First-principles data

AgPtAu6 in I4/mmm, +2.25% biaxial strain in (110), no Poisson relaxation / PET-OMat-S (machine-learned potential) / energy difference ΔE with respect to the unstrained lattice: 14.66 meV per atom / half-trace of the in-plane stress tensor (compression negative): 5.561 GPa
AsSF in P2_1 / rVV10 / ρ_calc: 3.581 g/cc / average nearest-neighbor distance ⟨d_NN⟩: 1.992 Å / cell length a: 4.197 Å / lattice parameter b: 5.439 Å / c-axis length: 5.462 Å / lattice angle β of the conventional cell: 110.4 °
Ga2Se2Te in I41md, +1.5% biaxial strain in the (001) plane, other dimensions held / r2SCAN+D3(BJ) (remark: doubtful) / electron effective mass: 0.20 m₀
Cr6IrRh in Pm-3, (001)-plane biaxial strain: -2% / PET-OMat-S (machine-learned potential) / cell volume per atom: 12.2 Å³ per atom
Sc6As4TeS in C2/m, +2% axial strain in the [001] direction / r2SCAN+D3(BJ)-ATM / density of electronic states g(E) within roughly 0.4 eV on either side of the Fermi level: 0.346 states/eV per atom / energy difference ΔE with respect to the unstrained lattice: 3.553 meV per atom / σ (uniaxial, tension positive): 2.752 GPa
GeSbTe3 in R-3 / rev-vdW-DF2 / formation energy: -0.08 eV per atom
Nb4WMo3 in I4/mmm, 50% unlike-species pairs, I4/mmm ordering / PET-MAD-S 1.6 (machine-learned potential) / transverse wave speed c_T in a polycrystalline solid: 2.396 km/s / Debye temperature derived from elastic moduli: 311.4 K
UAl2 in Fd-3m / PBEsol+SOC / density of electronic states g(E) within roughly 0.2 eV on either side of the Fermi level: 1.829 states/eV per atom / maximum local spin moment: 1.697 μ_B / max. abs. orbital moment on a single atom: 1.549 μ_B
C4H5N3O2 in P1, P = 4 GPa / EV93 / harmonic mean of the directional hole effective masses: 1.526 m₀
Ba5AuZn4 in P4/mmm / r2SCAN meta-GGA / cell volume per atom: 33.4 Å³ per atom
WHfS4 in P-6m2 / DFT-LDA / density of electronic states g(E) within roughly 0.2 eV on either side of the Fermi level: 0.211 states/eV per atom
Zr6NiGa2 in P-62m / GGA-PBEsol / calculated E_g: 0.00 eV
BaCaPb in Pnma, (100)-plane biaxial strain: -1% / GGA-PBEsol / energy difference ΔE with respect to the unstrained lattice: 1.466 meV per atom / half-trace of the in-plane stress tensor (compression negative): -0.568 GPa
GaCoF6 in R-3, at 7.5 GPa / PET-OMat-S (machine-learned potential) / cell volume per atom: 10.3 Å³ per atom
Ir3Pb4 in R-3m / optPBE-vdW / formation energy: 0.24 eV per atom
MgLa2CoAu in P4/mmm / mBEEF / density of electronic states g(E) within roughly 0.2 eV on either side of the Fermi level: 0.599 states/eV per atom